crystal; space group; theory; result
orthorhombic Ca3PbH2; Cmcm; r2SCAN; "rms displacement at 298 K (Ca, a) 0.125 Å; rms displacement at 298 K (Ca, b) 0.132 Å; rms displacement at 298 K (Ca, c) 0.107 Å; rms displacement at 298 K (Pb, a) 0.122 Å; rms displacement at 298 K (Pb, b) 0.122 Å; rms displacement at 298 K (Pb, c) 0.091 Å"
rhombohedral NiIn2GeO6; R3; r2SCAN+U; "rms displacement at 298 K (Ni, c) 0.071 Å; rms displacement at 298 K (Ni, perpendicular to c) 0.063 Å; rms displacement at 298 K (In, c) 0.069 Å; rms displacement at 298 K (In, perpendicular to c) 0.060 Å; rms displacement at 298 K (Ge, c) 0.060 Å; rms displacement at 298 K (Ge, perpendicular to c) 0.056 Å"
monoclinic Ca5As4P4; C2/m; r2SCAN; "rms displacement at 298 K (Ca, a) 0.114 Å; rms displacement at 298 K (Ca, b) 0.099 Å; rms displacement at 298 K (Ca, c) 0.115 Å; rms displacement at 298 K (As, a) 0.093 Å; rms displacement at 298 K (As, b) 0.084 Å; rms displacement at 298 K (As, c) 0.091 Å"
monoclinic FeSbO2F2; C2/c; r2SCAN+U; "rms displacement at 298 K (O, a) 0.073 Å; rms displacement at 298 K (O, b) 0.103 Å; rms displacement at 298 K (O, c) 0.084 Å; rms displacement at 298 K (F, a) 0.105 Å; rms displacement at 298 K (F, b) 0.104 Å; rms displacement at 298 K (F, c) 0.100 Å"
monoclinic AgScF4; P2_1/c; r2SCAN; "rms displacement at 298 K (F, a) 0.153 Å; rms displacement at 298 K (F, b) 0.153 Å; rms displacement at 298 K (F, c) 0.146 Å"
triclinic C6H12N6O10Zn; P-1; r2SCAN+rVV10; "rms displacement at 298 K (Zn, a) 0.145 Å; rms displacement at 298 K (Zn, b) 0.126 Å; rms displacement at 298 K (Zn, c) 0.121 Å; rms displacement at 298 K (C, a) 0.136 Å; rms displacement at 298 K (C, b) 0.113 Å; rms displacement at 298 K (C, c) 0.120 Å"
MgNiSiO4 olivine; -; r2SCAN+U; "rms displacement at 298 K (Mg, a) 0.082 Å; rms displacement at 298 K (Mg, b) 0.066 Å; rms displacement at 298 K (Mg, c) 0.066 Å; rms displacement at 298 K (Ni, a) 0.062 Å; rms displacement at 298 K (Ni, b) 0.067 Å; rms displacement at 298 K (Ni, c) 0.066 Å"
MgIr3Si7; R-3c; r2SCAN; "rms displacement at 298 K (Mg, c) 0.099 Å; rms displacement at 298 K (Mg, perpendicular to c) 0.126 Å; rms displacement at 298 K (Ir, c) 0.053 Å; rms displacement at 298 K (Ir, perpendicular to c) 0.054 Å; rms displacement at 298 K (Si, c) 0.070 Å; rms displacement at 298 K (Si, perpendicular to c) 0.070 Å"
orthorhombic AgIn2SbTe2; Cmc2_1; r2SCAN+rVV10; "rms displacement at 298 K (Sb, a) 0.143 Å; rms displacement at 298 K (Sb, b) 0.136 Å; rms displacement at 298 K (Sb, c) 0.147 Å; rms displacement at 298 K (Te, a) 0.142 Å; rms displacement at 298 K (Te, b) 0.134 Å; rms displacement at 298 K (Te, c) 0.132 Å"
LaPO4; P21/c; r2SCAN; "rms displacement at 298 K (O, a) 0.087 Å; rms displacement at 298 K (O, b) 0.095 Å; rms displacement at 298 K (O, c) 0.090 Å"
monoclinic ordered CaHf0.5Zr0.5N2; P2/m; r2SCAN; "rms displacement at 298 K (Ca, a) 0.065 Å; rms displacement at 298 K (Ca, b) 0.065 Å; rms displacement at 298 K (Ca, c) 0.064 Å; rms displacement at 298 K (Hf, a) 0.057 Å; rms displacement at 298 K (Hf, b) 0.058 Å; rms displacement at 298 K (Hf, c) 0.057 Å"
tetragonal Ba10MnRu4O20; I4/mmm; r2SCAN+U; "rms displacement at 298 K (Ba, c) 0.073 Å; rms displacement at 298 K (Ba, perpendicular to c) 0.081 Å; rms displacement at 298 K (Mn, c) 0.062 Å; rms displacement at 298 K (Mn, perpendicular to c) 0.061 Å; rms displacement at 298 K (Ru, c) 0.059 Å; rms displacement at 298 K (Ru, perpendicular to c) 0.055 Å"
monoclinic PtGe2Te2S2; C2/m; r2SCAN+rVV10; "rms displacement at 298 K (Te, a) 0.085 Å; rms displacement at 298 K (Te, b) 0.076 Å; rms displacement at 298 K (Te, c) 0.093 Å; rms displacement at 298 K (S, a) 0.128 Å; rms displacement at 298 K (S, b) 0.088 Å; rms displacement at 298 K (S, c) 0.123 Å"
monoclinic ordered RhTeI0.5Br0.5; Cm; r2SCAN+rVV10; "rms displacement at 298 K (I, a) 0.105 Å; rms displacement at 298 K (I, b) 0.092 Å; rms displacement at 298 K (I, c) 0.101 Å; rms displacement at 298 K (Br, a) 0.113 Å; rms displacement at 298 K (Br, b) 0.105 Å; rms displacement at 298 K (Br, c) 0.105 Å"
orthorhombic TaRhGe; Pnma; r2SCAN; "rms displacement at 298 K (Ge, a) 0.065 Å; rms displacement at 298 K (Ge, b) 0.061 Å; rms displacement at 298 K (Ge, c) 0.063 Å"
beta-boron suboxide; -; r2SCAN; "rms displacement at 298 K (B, a) 0.053 Å; rms displacement at 298 K (B, b) 0.056 Å; rms displacement at 298 K (B, c) 0.054 Å; rms displacement at 298 K (O, a) 0.047 Å; rms displacement at 298 K (O, b) 0.066 Å; rms displacement at 298 K (O, c) 0.050 Å"